Calculated properties

r²SCAN+rVV10 gives SiHCl3 adsorbed on the clean NiSi(010) surface, indexed in the Pnma setting with b shortest (coverage 0.89 per nm², reacted: split into SiHCl2 (on Ni and Si) and Cl (on Si), 1 Si-Cl bond opened) (remark: not checked against measurements; the thin slab distorts; the surface is metastable, as it has a lower form; other products may be lower) an E_ads for reactive adsorption from the gas phase (negative if exothermic) of -2.07 eV.
r²SCAN predicts that carbon replacing oxygen (C_O) in beta-Ga2O3 (O site with Ga coordination number 3 and average bond distance 1.91 Å, supercell moment 1 μB for charge +3, 0 μB for charge +2, metastable atomic arrangement for charge +3) (remark: it has rearranged away from the named sites; one charge is never the lowest (negative U); such values missed their lab check) has a lattice relaxation energy in charge state +3, starting from the relaxed structure of charge state +2 of 1.13 eV, a Huang–Rhys factor in charge state +3, starting from the geometry of charge state +2 of 32, an effective phonon energy at charge +3, +3/+2 configuration coordinate of 30 meV, a lattice relaxation energy in charge state +2, starting from the relaxed structure of charge state +3 of 1.34 eV, a Huang–Rhys factor in charge state +2, starting from the geometry of charge state +3 of 33 and an effective phonon energy at charge +2, +3/+2 configuration coordinate of 36 meV.
r²SCAN+rVV10 gives boron replacing phosphorus (B_P) in InP (remark: the spin is unsure) a N_unpaired (q = -1) of 1, a N_unpaired (q = -2) of 0.0 and a B local moment for q = -1 (PAW sphere) of 0.15 μ_B.
r²SCAN+rVV10 on rescaled rev-vdW-DF2 geometries predicts that F_W in the outermost atomic layer of W(110) (F moves off-site on relaxation) (remark: the same calculation in rev-vdW-DF2 missed its lab check on pure metals; metastable, as the impurity lies lower away from the site) has a substitution energy of F for W (F referenced to gas-phase HF minus ½ H2, W to solid W) of 0.19 eV and a ΔE_seg (this site minus the equivalent site at 4.4 Å depth) of -4.73 eV.
r²SCAN gives an O atom (bonded to 2 In and 1 Ga; to 3 In and 1 Ga without the defect; 2.06 Å from the defect) at an O vacancy (charge +2; the missing O was bonded to 1 In and 2 Ga; nearest metals In at 2.1 Å, Ga at 2.2 Å, Ga at 2.3 Å, Ga at 2.7 Å and Ga at 3.2 Å) in amorphous In-Ga oxide (In:Ga = 1:1) (remark: such values missed their lab check; a learned potential made the glass; includes a lasting rearrangement of the glass) a NQCC C_Q for ¹⁷O of -3.39 MHz and an asymmetry parameter η of the electric field gradient tensor of 0.76.
r²SCAN+rVV10 predicts that TiO2 (anatase, 16 f.u.) with Ti partially replaced by 1 Al and 1 V (lowest-energy config. found, stress σ = 0, s.g. P1) (remark: not checked against measurements) has an average Ti bond length of 1.941 Å, a shortest bond distance involving titanium of 1.840 Å, an effective number of nearest neighbors around Ti of 5.9, a maximum displacement d_max of Ti from its ideal site of 0.13 Å, an average V bond length of 1.839 Å and a shortest bond distance involving vanadium of 1.724 Å.
HISS gives Cr on Si's site in α-quartz SiO2 in P3221 (net spin 1 μB at charge +1 and 2 μB at charge 0) (remark: such values missed their lab check) a lattice relaxation energy in charge state +1, starting from the relaxed structure of charge state 0 of 1.20 eV, a Huang–Rhys factor in charge state +1, starting from the geometry of charge state 0 of 18, an effective phonon energy at charge +1, +1/0 configuration coordinate of 57 meV, a lattice relaxation energy in charge state 0, starting from the relaxed structure of charge state +1 of 1.27 eV, a Huang–Rhys factor in charge state 0, starting from the geometry of charge state +1 of 19 and an effective phonon energy at charge 0, +1/0 configuration coordinate of 58 meV.
r²SCAN+rVV10 predicts that a surface Al atom (bonded to 6 Ru and 2 Al, and to Nb of the adsorbate; 0.3 Å below the adsorbate-free surface's top heavy atom) beside intact adsorbed NbCl5 on clean RuAl(110) (at a coverage of 1.00/nm²) (remark: at best metastable, as a reacted form is lower) has a distance from Al to its nearest bonded Ru neighbour of 2.40 Å, a length of the longest aluminum–ruthenium bond of 2.58 Å, a d(Al–Al) of 2.75 Å and a substrate–adsorbate bond distance d(Al–Nb) of 2.62 Å.
harmonic transition-state theory on r²SCAN+rVV10//rev-vdW-DF2 predicts that cyclo[CH2CH2CH2CH2CH](ads) → cyclo[CH2CH2CH2CHCH](ads) + H(ads) over Si-terminated CoSi2 (111) (remark: the same calculation in rev-vdW-DF2 missed its lab check on barriers) has a log10 k_fwd (s⁻¹) at 200 °C of 3.2, a log10 k_fwd (s⁻¹) at 300 °C of 4.9, a log10 k_fwd (s⁻¹) at 400 °C of 6.1 and a log10 of the reverse rate coefficient in s⁻¹ per surface site at 300 °C, for unit coverages of the reacting species of 6.4.
scalar-relativistic r²SCAN predicts that a pair of neutral H and P atoms in vacuum (lowest state found, repulsive part of V(R), classical collision of moving P with stationary H, lab-frame projectile energy) (remark: not checked against measurements) has a stopping cross section due to elastic nuclear collisions at 3173 eV of 141 eV Å², a stopping cross section due to elastic nuclear collisions at 9518 eV of 156 eV Å², a stopping cross section due to elastic nuclear collisions at 31728 eV of 143 eV Å² and a stopping cross section due to elastic nuclear collisions at 95184 eV of 108 eV Å².
LAK gives V8N in P42/mnm (structure optimized with r2SCAN) a ρ₀λ product along a (constant mean free path approximation) of 13.8 ×10⁻¹⁶ Ω m², a product of bulk resistivity and electron mean free path for current along c, with constant mean free path of 6.07 ×10⁻¹⁶ Ω m² and a ρλ (constant λ, from direction-averaged σ) of 9.69 ×10⁻¹⁶ Ω m².
PBEsol (partly with r²SCAN force constants) + T-matrix and Boltzmann transport gives iron at an interstitial site (Fe_i) in 4H-SiC (4H phase, 1 × 10^20 cm^-3 of defects with charge +2, ignoring phonon scattering by free carriers) (remark: the same calculation in r2SCAN missed its lab check on dopants that give free carriers; the defect's scattering is probably a little low) an in-plane (⊥ c) lattice thermal conductivity at 300 K of 216 W/m·K and a lattice thermal conductivity along the c axis at 300 K of 191 W/m·K.
HSE06 predicts that NbRh in Pmma (crystal structure from r²SCAN, cell edges b, c, a in order of increasing length) has a ρ₀λ product along a (constant mean free path approximation) of 12.6 ×10⁻¹⁶ Ω m², a (ρ₀λ)_b, constant mean free path of 6.73 ×10⁻¹⁶ Ω m², a product of bulk resistivity and electron mean free path for current along c, with constant mean free path of 7.84 ×10⁻¹⁶ Ω m² and a ρλ (constant λ, from direction-averaged σ) of 8.43 ×10⁻¹⁶ Ω m².
rev-vdW-DF2 predicts that the reaction Al(C2H5)2* + TiBr4* → Al(C2H5)2Br* + TiBr3* on Al-terminated γ-TiAl(110) (remark: the program warned about an electronic state; a reactant or product has no intact minimum) has a r(Ti···Br) of the scissile bond in the transition structure of 3.98 Å, an Al-Br separation at the saddle point for the nascent bond of 3.17 Å, an imaginary frequency of the transition state (magnitude, rigid slab) of 21 cm⁻¹ and a net adsorbate charge at the transition state from Bader analysis of -2.15 e.
optB88-vdW//rev-vdW-DF2 predicts that the reaction CH3OH* → CH3O* + H* on Si-terminated C49-TiSi2(021) (axes a < c < b) (remark: not checked against measurements) has an energy of reaction with all species adsorbed separately of -1.50 eV.
harmonic transition-state theory on optB88-vdW//rev-vdW-DF2 predicts that the reaction AlH3(N(CH3)3)* → AlH2(N(CH3)3)* + H* on Al/Sc-terminated Al3Sc(111) precovered with 6.9 Cl per nm² (in-plane cell area 1.16 nm²) (remark: the same calculation in rev-vdW-DF2 missed its lab check on clean surfaces' barriers; may be too fast, as any rise to the separated fragments isn't counted) has a common logarithm of the reaction probability per surface collision from the gas phase at 300 °C, layer blocking not included of 0.0.